Calculated properties

Compound; Space group; Theory; Formation energy [eV per atom]
YS2; P2_1/c; r2SCAN; -2.0
Sc4Co7Ge; P-3m1; r2SCAN; -0.4